Calculated properties

beta-trisilicon tetranitride, C_Si–Ti_Si center, spin magnetic moments of 0 and 1 μB in charge states -2 and -3, respectively, metastable in charge state -3 | DD-r2SCAN (remark: the spin is unsure) | (2-/3-) charge transition level above the VBM 5.47 eV | (2-/3-) charge transition level below the CBM 1.48 eV
H-Si(100) surface (2×1, 1 H on each dimer atom), etch step (*Si)2SiI2 + HI(g) → (*Si)SiI3 + *SiH (HI breaking the Si-Si back bond; once the site has reacted with 1 HI), lateral cell size: 1.18 nm² | HSE06-D3(BJ)//r2SCAN+rVV10 with a ωB97M-V cluster correction (remark: r2SCAN+rVV10 missed its lab check on barriers) | energy barrier from the adsorbed reactants to the transition state 1.44 eV | ΔE‡ measured from the separated reactants 1.22 eV | Ea,rev 1.84 eV | largest energy rise from any state to a later one on the reaction profile (overall barrier) 1.44 eV